Calculated properties

Q: What does r²SCAN give for CuInGeSiAs4 [I-4, No. 82]?
A: The density is 5.26 g/cm3, the energy relative to competing phases is 0 meV atom⁻¹ and the cohesive energy is 3.45 eV atom⁻¹.

Q: What does r²SCAN give for β-cristobalite SiO2 [I-42d, No. 122]?
A: The density is 2.22 g/cm3 and the energy relative to competing phases is 5 meV atom⁻¹.
Measurements on SiO2 (hexagonal quartz-like) find a density of 2.65 g/cm³.

Q: What does r2SCAN+rVV10 give for CaI2·H2O [Imm2]?
A: The density is 4.01 g/cm3, the energy relative to competing phases is 29 meV atom⁻¹ and the cohesive energy is 3.56 eV atom⁻¹.

Task: estimate the r2SCAN+rVV10 result for KBa2SbS4 [Cm, No. 8].
Answer: density 3.76 g/cm3 and cohesive energy 4.22 eV atom⁻¹

Task: estimate the r²SCAN result for the Zr-Mo-Tc compound ZrMo5Tc6 [P4/mmm, No. 123].
Answer: density 10.42 g/cm3, cohesive energy 5.98 eV atom⁻¹ and DOS at the Fermi level 0.852 per eV per atom

Q: What does r²SCAN give for the Y-Mg-Cu compound Y2MgCu2 [P4/mbm, No. 127]?
A: The density is 5.07 g/cm3, the energy relative to competing phases is -13 meV atom⁻¹, the cohesive energy is 3.78 eV atom⁻¹ and the DOS at the Fermi level is 1.07 per eV per atom.

Task: estimate the r²SCAN result for K3ScV2O8 [P-3m1].
Answer: density 3.06 g/cm3, energy relative to competing phases -32 meV atom⁻¹ and cohesive energy 5.53 eV atom⁻¹

Q: What does r²SCAN give for BiW2O6 [P4/mmm]?
A: The density is 9.34 g/cm3, the energy relative to competing phases is 267 meV atom⁻¹, the cohesive energy is 5.71 eV atom⁻¹ and the DOS at the Fermi level is 0.35 per eV per atom.

Q: What does r2SCAN+rVV10 give for K2HgTe2 (potassium mercury telluride) [C2/m, No. 12]?
A: The density is 4.33 g/cm3 and the cohesive energy is 2.36 eV atom⁻¹.

Task: estimate the r2SCAN+rVV10 result for Na2LiPO4 [I-4, No. 82].
Answer: density 2.71 g/cm3, energy relative to competing phases 19 meV atom⁻¹ and cohesive energy 4.81 eV atom⁻¹

Task: estimate the r2SCAN+rVV10 result for Cs2PdP2 (cesium palladium phosphide) [Cmcm, No. 63].
Answer: density 4.62 g/cm3, cohesive energy 3.04 eV atom⁻¹ and DOS at the Fermi level 0.132 per eV per atom

Task: estimate the PBEsol result for the Y-Pt-Al compound YPt2Al2 [I4/mmm, No. 139].
Answer: density 9.73 g/cm3 and DOS at the Fermi level 0.53 per eV per atom

Task: estimate the PBEsol result for ordered Ba1.5Sr0.5Pd [P-3m1, No. 164].
Answer: density 4.72 g/cm3 and DOS at the Fermi level 0.45 per eV per atom

Q: What does r2SCAN+rVV10 give for HfSe2 (hafnium selenide) [R3m, No. 160] (spin-restricted)?
A: The density is 7.41 g/cm3 and the cohesive energy is 5.38 eV atom⁻¹.
Experimentally, HfSe2 (P-3m1) has a density of 7.46 g/cm³.

Q: What does r2SCAN+rVV10 give for NaYI3 (sodium yttrium iodide) [P6_322, No. 182]?
A: The density is 4.41 g/cm3, the energy relative to competing phases is 80 meV atom⁻¹, the cohesive energy is 3.37 eV atom⁻¹ and the DOS at the Fermi level is 0.34 per eV per atom.

Q: What does r²SCAN give for CaRh2PdB2 (calcium rhodium palladium boride) [Cmmm, No. 65]?
A: The density is 7.79 g/cm3, the energy relative to competing phases is 80 meV atom⁻¹, the cohesive energy is 5.49 eV atom⁻¹ and the DOS at the Fermi level is 0.41 per eV per atom.

Task: estimate the r²SCAN result for CaPbTi2O6 [R3].
Answer: density 6.11 g/cm3, energy relative to competing phases 30 meV atom⁻¹ and cohesive energy 6.10 eV atom⁻¹

Task: estimate the r2SCAN+rVV10 result for TlAgCdSe2 (thallium silver cadmium selenide) [P6_3mc, No. 186].
Answer: density 7.26 g/cm3 and cohesive energy 2.88 eV atom⁻¹

Q: What does r²SCAN give for LiPbCl3 (lithium lead chloride) [R3c, No. 161]?
A: The density is 4.32 g/cm3, the energy relative to competing phases is 24 meV atom⁻¹ and the cohesive energy is 3.30 eV atom⁻¹.

Task: estimate the r²SCAN result for Ti2Os [I4/mmm].
Answer: density 10.33 g/cm3, energy relative to competing phases 44 meV atom⁻¹, cohesive energy 6.36 eV atom⁻¹ and DOS at the Fermi level 1.04 per eV per atom

Task: estimate the r²SCAN result for Ni3Be2Si4 [I4/mmm].
Answer: density 4.64 g/cm3, cohesive energy 4.70 eV atom⁻¹ and DOS at the Fermi level 0.325 per eV per atom

Q: What does r²SCAN give for PdPtSe2 [Pmmm]?
A: The density is 8.76 g/cm3, the energy relative to competing phases is 25 meV atom⁻¹ and the cohesive energy is 4.08 eV atom⁻¹.

Q: What does r²SCAN give for infinite-layer SrFeO2 [P4/mmm, No. 123]?
A: The density is 5.31 g/cm3, the energy relative to competing phases is 71 meV atom⁻¹ and the cohesive energy is 5.28 eV atom⁻¹.

Task: estimate the r²SCAN result for CdTi3N2 (cadmium titanium nitride) [P6_3/mmc, No. 194].
Answer: density 6.19 g/cm3, energy relative to competing phases 20 meV atom⁻¹, cohesive energy 5.50 eV atom⁻¹ and DOS at the Fermi level 0.31 per eV per atom